Computed values

| compound | symmetry | case | method | remark | phonon frequency at the scattering resonance [THz] |
|---|---|---|---|---|---|
| 4H-SiC | P63mc | F replacing C (F_C), 4H polytype, +3 charge state at the carbon h site | r2SCAN + T-matrix | not checked against measurements; the defect's scattering is probably a little low; a weak resonance can come from the cell's size; rough, as a distortion around the defect is nearly unstable | 3.5 |
| diamond (C) | - | Ru substitutional (Ru_C), uncharged | r2SCAN + T-matrix | not checked against measurements | 6.4 |